First-principles data

Calculations on a gallium atom occupying a platinum lattice site (GaPt) (next to 4 Pd and 8 Pt) in PdPt₆Mo (space group P4/mmm, No. 123) (on 1 of 24 sublattice sites) with GGA-PBEsol yield a near-Fermi-level density of states (DOS, window half-width ≈ 0.4 eV) of 0.909 states/eV per atom.
Calculations on Sc4SnN2S (space group P-6m2) with GGA-PBEsol yield a near-Fermi-level density of states (DOS, window half-width ≈ 0.4 eV) of 0.341 states/eV per atom.
Calculations on a hafnium atom occupying a scandium lattice site (HfSc) in ZnAgSc₂ (space group P4/mmm, No. 123) (on 1 of 16 sublattice sites) with GGA-PBEsol yield a near-Fermi-level density of states (DOS, window half-width ≈ 0.4 eV) of 0.902 states/eV per atom.
With GGA-PBEsol, we obtain for Pt₈W₃Mo (space group C2/m, No. 12) a near-Fermi-level density of states (DOS, window half-width ≈ 0.4 eV) of 0.526 states/eV per atom and a mixing enthalpy with respect to Immm WPt₂ and Immm MoPt₂ of -1.083 meV/atom.
Calculations on a phosphorus atom occupying a boron lattice site (PB) in Pt₂SrB (space group P3₂12, No. 153) (on 1 of 9 sublattice sites) with GGA-PBEsol yield a near-Fermi-level density of states (DOS, window half-width ≈ 0.4 eV) of 0.333 states/eV per atom.
With rev-vdW-DF2, we obtain for Ga₂PdSc₃ (space group P4/mmm, No. 123) a near-Fermi-level density of states (DOS, window half-width ≈ 0.4 eV) of 0.612 states/eV per atom.
With r²SCAN, we obtain for a neutral missing germanium atom (VGe) in TaHf₂Ge₂ (space group P4/mbm, No. 127) (30-atom host supercell) a near-Fermi-level density of states (DOS, window half-width ≈ 0.4 eV) of 0.508 states/eV per atom.
Calculations on a neutral iron-on-tin antisite (FeSn) in SnFe₃Hf₂ (space group P6₃/mmc, No. 194) (36-atom host supercell) with r²SCAN yield a near-Fermi-level density of states (DOS, window half-width ≈ 0.4 eV) of 0.564 states/eV per atom, a spin polarization P close to the Fermi level of -10.99 %, a total spin magnetic moment of the cell of 32.6 μ_B and a largest atomic spin magnetic moment of 2.722 μ_B.
With r²SCAN, we obtain for Li3CeBi2 (space group C2/m) a near-Fermi-level density of states (DOS, window half-width ≈ 0.4 eV) of 1.157 states/eV per atom, a spin polarization P close to the Fermi level of 92.68 % and a largest atomic spin magnetic moment of 0.902 μ_B.
Calculations on V₄Se₃S₅ (space group Cm, No. 8) with OFR2 yield a near-Fermi-level density of states (DOS, window half-width ≈ 0.4 eV) of 0.623 states/eV per atom, a spin polarization P close to the Fermi level of 49.07 % and a largest atomic spin magnetic moment of 1.086 μ_B.
Calculations on a lead atom occupying an aluminum lattice site (PbAl) (12-fold site) in Al₅RhCa (space group P4/mmm, No. 123) (on 1 of 20 sublattice sites) with HSEsol yield a near-Fermi-level density of states (DOS, window half-width ≈ 0.4 eV) of 0.266 states/eV per atom.
Calculations on a neutral O vacancy (site 4 of 4) in WV2IrO8 (space group Imm2) (36-atom cell) with GGA-PBEsol yield a near-Fermi-level density of states (DOS, window half-width ≈ 0.4 eV) of 0.347 states/eV per atom, a spin polarization P close to the Fermi level of 51.80 %, a total spin magnetic moment of the cell of 5.813 μ_B and a largest atomic spin magnetic moment of 1.118 μ_B.
With AM05, we obtain for Pt₅Co₃ (space group P4/mmm, No. 123) a near-Fermi-level density of states (DOS, window half-width ≈ 0.4 eV) of 1.103 states/eV per atom, a spin polarization P close to the Fermi level of -44.24 % and a largest atomic spin magnetic moment of 1.935 μ_B.
Calculations on a neutral manganese-on-titanium antisite (MnTi) in MnTi₄Se₈ (space group I-4m2, No. 119) (26-atom host supercell) with r²SCAN yield a near-Fermi-level density of states (DOS, window half-width ≈ 0.4 eV) of 0.439 states/eV per atom, a spin polarization P close to the Fermi level of 67.88 %, a total spin magnetic moment of the cell of 16.97 μ_B and a largest atomic spin magnetic moment of 4.304 μ_B.
Calculations on a phosphorus atom occupying a boron lattice site (PB) (9-fold site) in Ta₃B₄ (space group Immm, No. 71) (on 1 of 20 sublattice sites) with GGA-PBEsol yield a near-Fermi-level density of states (DOS, window half-width ≈ 0.4 eV) of 0.293 states/eV per atom.
Calculations on a neutral Sb-on-As antisite (5-fold site) in La2Ir4SbAs3 (space group P-4m2) (30-atom cell) with HSE yield a near-Fermi-level density of states (DOS, window half-width ≈ 0.4 eV) of 0.351 states/eV per atom.